{"formula": "CsTlCoCl₆", "sg": "C2", "xc": "r²SCAN+U+rVV10", "sizes of spin moments (with spin-orbit coupling, Co) [μB]": 2.68}
{"formula": "Ba₂NiSbO₆", "sg": "Fm3̄m", "xc": "r²SCAN+U", "sizes of spin moments (with spin-orbit coupling, Ni) [μB]": 1.53, "net spin moment (with spin-orbit coupling) [μB per formula unit]": 1.00}